At the PBE+U level, MoHfEuKO<sub>6</sub> (F-43m, no. 216) shows a net magnetization of 0.70 μB/atom.

At the revPBE level, Fe<sub>3</sub>Ru<sub>3</sub>Sc<sub>2</sub>C<sub>2</sub> (P-4m2, no. 115) shows a net magnetization of 0.27 μB/atom.

According to PBE, Sc3Ni9Ga4 (Pm-3m) has a net magnetization of 0.00 μB/atom.

At the LDA level, MgNiCr4O8 (F-43m) (+1.2% biaxial strain in the (111) plane) shows a net magnetization of 0.89 μB/atom.

According to r2SCAN, Mn2Ni2Nb2O9 (P-3c1) has a net magnetization of 0.00 μB/atom.

At the WC level, MnRu (Cmmm, no. 65) (remark: not the ground state) shows a net magnetization of 1.51 μB/atom.

According to PBEsol, nickel indium sulfide thiospinel has a net magnetization of 0.18 μB/atom.

At the PBE level, V<sub>2</sub>WNbSe<sub>8</sub> (P3m1, no. 156) (at 6 GPa) shows a net magnetization of 0.11 μB/atom.